Calculated properties

## orthorhombic Ir₂NiMn₃Hf₆ [#71]
r²SCAN results
net magnetization: 0.12 μB/atom

## trigonal NiRuCaO₆ [#149]
LDA+U results
net magnetization: 0.22 μB/atom

## tetragonal Co₂TaTiGe₂ [#99], lattice fixed to that of TiTaV₂Ge₂
PBEsol+SOC results
net magnetization: 0.19 μB/atom

## tetragonal TbNaO₂ [#141], +1% (001) biaxial strain, out-of-plane dimension fixed
LDA (VWN) results
net magnetization: 1.50 μB/atom

## MnGa4 [Im-3m], +1% biaxial strain in the (001) plane
r2SCAN+rVV10 results
net magnetization: 0.00 μB/atom

## tetragonal Fe₂CaSi₂ [#139], under uniaxial strain of +1% in the [100] direction
PBEsol results
net magnetization: 0.26 μB/atom

## cubic Co₃Si [#221], +1.5% (111) biaxial strain, out-of-plane dimension fixed
HISS results
net magnetization: 1.23 μB/atom

## VSn3Se8 [P2/m]
HSE06+D3(BJ) results
remark: doubtful: it relaxed to a cell whose proportions differ from the given one's by over 8%
net magnetization: 0.14 μB/atom

## cubic FeZrCa₂O₆ [#225], lattice fixed to that of Ba₂ZrFeO₆
vdW-DF results
net magnetization: 0.31 μB/atom

## rhombohedral NbTiMg₂O₆ [#146]
PBEsol+SOC results
net magnetization: 0.10 μB/atom

## L10 MnIr [#123], under uniaxial strain of +1.5% in the [001] direction
vdW-DF-C09 results
net magnetization: 0.00 μB/atom

## Fe6Co4NiPd [C2/m]
r²SCAN results
remark: doubtful: it relaxed to a cell whose proportions differ from the given one's by over 8%
net magnetization: 2.22 μB/atom

## cubic Cr₄MnCdSe₈ [#216]
mBEEF results
net magnetization: 1.21 μB/atom

## cubic AlCe₃N [#221]
HSE06 results
net magnetization: 0.64 μB/atom

## MnAu5 [P-62m]
r²SCAN results
net magnetization: 0.75 μB/atom

## cubic Mo₂MgSe₄ [#227]
WC results
remark: not the ground state
net magnetization: 0.80 μB/atom

## monoclinic Ga₂NiS₄ [#12]
LDA results
net magnetization: 0.00 μB/atom

## tetragonal InRh₂Fe [#123], at p = 3 GPa
TASK results
net magnetization: 1.17 μB/atom

## hexagonal Al₃ZnTi₃Si₂ [#189], lattice fixed to that of Sc₃ZnAl₃Si₂
LDA results
net magnetization: 0.00 μB/atom

## tetragonal MnSrGe [#129]
PBEsol results
net magnetization: 0.73 μB/atom

## trigonal Fe₅HfS₆ [#162]
PBEsol results
remark: not the ground state
net magnetization: 0.47 μB/atom

## tetragonal Ni₂Ag₄Ti₂B [#139]
rMS-RPBEl results
net magnetization: 0.46 μB/atom

## rhombohedral MoZnF₆ [#148]
WC results
net magnetization: 0.25 μB/atom

## Cu2CrInO4 [C2/m]
PBEsol+U results
remark: not the ground state
net magnetization: 0.00 μB/atom